Simulation summary

According to LDA, a 2D slab of SnBiSe (P3m1, No. 156) (N = 2 layers) (remark: doubtful) has a work function Φ of 3.73 eV.
According to PBEsol, the (10-10) face of Sr2NiCu (P6_3/mmc, No. 194) (7.2 Å thick) has a work function Φ of 2.93 eV.
At the HISS level, the (10-10) face of Zr2Fe3Si (P6_3/mmc, No. 194) (8.5 Å thick) shows a work function Φ of 3.72 eV.
At the r²SCAN level, the (110) face of InSn2Sb (I-42d, No. 122) (7.0 Å thick) (remark: doubtful: the k-mesh, or the interpolation on it, may be too coarse) shows a work function Φ of 4.36 eV.